According to PBEsol, neutral antisite Ca on the Pb sublattice (Ca_{Pb}) in Pb₃Ca [Pm3̄m] (32 atoms/cell) (remark: doubtful) has a density of electronic states g(E) within roughly 0.4 eV on either side of the Fermi level of 0.513 states/eV per atom. According to HSE06, D019 PtCo₃ (remark: doubtful: the run may have ended in a false, metastable or unconverged electronic or spin state) has a density of electronic states g(E) within roughly 0.4 eV on either side of the Fermi level of 0.418 states/eV per atom, a spin polarisation of the electronic states near the Fermi level of -57.18 % and a maximum local spin moment of 2.180 Bohr magnetons. At the r2SCAN level, Si substituting for Sb in ZrRuSb [F-43m] (1 in 8) shows a density of electronic states g(E) within roughly 0.4 eV on either side of the Fermi level of 1.089 states/eV per atom. At the r2SCAN level, an Ir dopant on a Co site (Ir_{Co}) in AlCo₂Si₂ [P3̄m1] (1/18 substitution) shows a density of electronic states g(E) within roughly 0.4 eV on either side of the Fermi level of 0.314 states/eV per atom. According to r2SCAN+rVV10+SOC, a vanadium dopant on a Mo site in MoIrO₅ [Amm2] (1/4 substitution) (remark: doubtful: the average over energy may be far from the value at the Fermi level itself, and can even change the other way) has a density of electronic states g(E) within roughly 0.4 eV on either side of the Fermi level of 0.264 states/eV per atom. According to r2SCAN, Al₂Ni₅Mn [I4/mmm] has a density of electronic states g(E) within roughly 0.4 eV on either side of the Fermi level of 0.661 states/eV per atom, a spin polarisation of the electronic states near the Fermi level of -23.66 % and a maximum local spin moment of 3.713 Bohr magnetons. At the r2SCAN+SOC level, a neutral vacant La site (Va_{La}) (site 1 of 2) in ZrScLa₂As₄ [P2/m] (32 atoms/cell) shows a density of electronic states g(E) within roughly 0.4 eV on either side of the Fermi level of 0.169 states/eV per atom. According to PBEsol, a N dopant on a C site (N_{C}) (9-fold site) in CrTiC [P6̄2m] (1/9 substitution) has a density of electronic states g(E) within roughly 0.4 eV on either side of the Fermi level of 0.704 states/eV per atom, a spin polarisation of the electronic states near the Fermi level of -24.49 %, a net spin magnetic moment per cell of 7.535 Bohr magnetons and a maximum local spin moment of 0.794 Bohr magnetons. At the r2SCAN+D4 level, K₂BF₆ [Cm] shows a density of electronic states g(E) within roughly 0.4 eV on either side of the Fermi level of 0.289 states/eV per atom. At the rev-vdW-DF2 level, Al₄PbV₇C₄ [Cm] (small pair separation) shows a density of electronic states g(E) within roughly 0.4 eV on either side of the Fermi level of 0.524 states/eV per atom. According to PBEsol, a neutral vacant Zn site (Va_{Zn}) (3-fold site) in Zn₄Ba₃Si₄ [Immm] (33 atoms/cell) has a density of electronic states g(E) within roughly 0.4 eV on either side of the Fermi level of 0.390 states/eV per atom. At the SG4 level, Sc4P2SeS [C2/c] shows a density of electronic states g(E) within roughly 0.4 eV on either side of the Fermi level of 0.371 states/eV per atom. According to PBEsol, a neutral vacant Mo site (Va_{Mo}) (site 1 of 2) in Mo₄NbTaP₆ [P6̄m2] (48 atoms/cell) has a density of electronic states g(E) within roughly 0.4 eV on either side of the Fermi level of 0.415 states/eV per atom. According to OFR2, an In dopant on a Pt site (In_{Pt}) in Cu3Au-type Pt₃Ti (doped with 4.17% indium) has a density of electronic states g(E) within roughly 0.4 eV on either side of the Fermi level of 0.927 states/eV per atom. According to r2SCAN, In₂Ti₄Hf₂C [I4/mmm] has a density of electronic states g(E) within roughly 0.4 eV on either side of the Fermi level of 0.910 states/eV per atom. According to r2SCAN-L, SnPtNb₁₄ [Cmmm] has a density of electronic states g(E) within roughly 0.4 eV on either side of the Fermi level of 1.046 states/eV per atom.